DFT results

Crystal & Space group & Case & Functional & Remark & Result \\
\hline
ordered WSe₀.₇₅Te₁.₂₅ & Pm, no. 6 & substitutional Sb on the Te site (site 4 of 5), 20% Sb & LDA & - & DOS within ~0.4 eV of EF 0.391 states/eV per atom \\
NiSe₂ & Pa3̄, no. 205 & substitutional B on the Se site, 1 in 16 & PBE & - & DOS within ~0.4 eV of EF 0.572 states/eV per atom \\
GeSi8C3 & P3m1 & - & PBE+D3(BJ) & - & DOS within ~0.4 eV of EF 0.205 states/eV per atom \\
ordered VTa₀.₅Nb₀.₅O₄ & C222, no. 21 & - & vdW-DF-cx & - & DOS within ~0.4 eV of EF 0.512 states/eV per atom; electron spin polarization in an energy window around EF 90.72 %; largest single-site spin moment (m_max) 1.727 Bohr magnetons \\
SrCa₆Pb & P4/mmm, no. 123 & neutral Ca self-interstitial, 32-atom cell & PBE & - & DOS within ~0.4 eV of EF 0.876 states/eV per atom \\
HfPtSe₂Te₂ & - & neutral Te-on-Se antisite (next to 1 Hf and 2 Pt) in a sheet, 36-atom cell & PBEsol & - & DOS within ~0.4 eV of EF 0.260 states/eV per atom \\
Mn₂CdSi & P4/mmm, no. 123 & substitutional In on the Si site, 25% In & r2SCAN & - & DOS within ~0.4 eV of EF 0.593 states/eV per atom; electron spin polarization in an energy window around EF -30.75 %; total spin moment per cell 21.73 Bohr magnetons; largest single-site spin moment (m_max) 2.843 Bohr magnetons \\
MoRu & P6̄m2, no. 187 & substitutional Nb on the Mo site, 1 in 18 & r2SCAN & - & DOS within ~0.4 eV of EF 0.914 states/eV per atom \\
Li₉Al₄ & P1̄, no. 2 & substitutional Fe on the Al site (site 2 of 2), 1 in 8 & PBE & - & DOS within ~0.4 eV of EF 0.395 states/eV per atom; electron spin polarization in an energy window around EF -17.61 %; total spin moment per cell 2.555 Bohr magnetons; largest single-site spin moment (m_max) 2.660 Bohr magnetons \\
ScNbS2Se2 & P3m1 & neutral S-on-Se antisite (next to 3 Sc), 24-atom cell & PBE+D3(BJ) & - & DOS within ~0.4 eV of EF 0.701 states/eV per atom \\
NbWSe₄ & - & nanosheet & GFN1-xTB (tight binding) & - & DOS within ~0.4 eV of EF 0.689 states/eV per atom \\
TaWS₄ & P1, no. 1 & - & PBE+D3(BJ) & - & DOS within ~0.4 eV of EF 0.398 states/eV per atom \\
ZrTa₃C₄ & Pm3̄m, no. 221 & - & AM05 & doubtful & DOS within ~0.4 eV of EF 0.317 states/eV per atom \\
TaMoC2 & P-6m2 & - & PBE & - & DOS within ~0.4 eV of EF 0.508 states/eV per atom \\
TiVRuC & P-3m1 & B substituting for C (next to 6 Ti), 1 in 8 & PBEsol & - & DOS within ~0.4 eV of EF 0.699 states/eV per atom \\
ScCuSi & P6̄2m, no. 189 & - & r2SCAN & - & DOS within ~0.4 eV of EF 0.205 states/eV per atom \\
ScTiH₄ & R3̄m, no. 166 & neutral Sc-on-Ti antisite, 24-atom cell & PBE & - & DOS within ~0.4 eV of EF 0.281 states/eV per atom \\
TiNbC2 & R-3m & - & PW91 & - & DOS within ~0.4 eV of EF 0.322 states/eV per atom \\
MnPtPd₂Ni₄ & P4mm, no. 99 & - & r2SCAN+rVV10 & - & DOS within ~0.4 eV of EF 0.929 states/eV per atom; electron spin polarization in an energy window around EF -57.91 %; largest single-site spin moment (m_max) 3.794 Bohr magnetons \\
α-CTa₂ & P3̄m1, no. 164 & neutral missing Ta atom, 27-atom cell & WC & - & DOS within ~0.4 eV of EF 0.444 states/eV per atom \\
CaAlAs & P3m1, no. 156 & neutral missing Al atom, 27-atom cell & vdW-DF-cx & - & DOS within ~0.4 eV of EF 0.169 states/eV per atom \\
HfZr2Ti2N5 & C2/m & Ta substituting for Zr, 16.7% Ta & r2SCAN & - & DOS within ~0.4 eV of EF 0.371 states/eV per atom \\
CSi₇ & Amm2, no. 38 & neutral Si-on-C antisite, 32-atom cell & PBE & - & DOS within ~0.4 eV of EF 0.085 states/eV per atom \\
face-centered cubic Pb & - & - & PBEsol & doubtful & DOS within ~0.4 eV of EF 0.489 states/eV per atom \\
Zr₄C₃N & Pm3̄m, no. 221 & neutral missing C atom, 32-atom cell & PBEsol & - & DOS within ~0.4 eV of EF 0.234 states/eV per atom \\
ZrTaB₄ & P6/mmm, no. 191 & substitutional W on the Zr site, 1 in 4 & PBEsol & - & DOS within ~0.4 eV of EF 0.280 states/eV per atom \\
ordered Hf₀.₅Ti₀.₅Se₂ & P3̄m1, no. 164 & substitutional S on the Se site (next to 3 Ti), 1 in 16 & r2SCAN+D3(BJ) & doubtful: the average over energy may be far from the value at the Fermi level itself, and can even change the other way & DOS within ~0.4 eV of EF 0.153 states/eV per atom \\
PtCuAl₄ & R3̄m, no. 166 & substitutional Si on the Al site (10-fold site), 1 in 16 & PBEsol & - & DOS within ~0.4 eV of EF 0.333 states/eV per atom \\
VTaC2 & R-3m & W substituting for V, 25% W & PBE+rVV10L & - & DOS within ~0.4 eV of EF 0.404 states/eV per atom \\
face-centered tetragonal In & - & - & r2SCAN+rVV10 & - & DOS within ~0.4 eV of EF 0.430 states/eV per atom \\
TiRuNiAl & P4mm & - & MS2 & - & DOS within ~0.4 eV of EF 0.386 states/eV per atom \\
Ge₃C & P2/m, no. 10 & substitutional P on the C site, 25% P & r2SCAN & - & DOS within ~0.4 eV of EF 0.195 states/eV per atom \\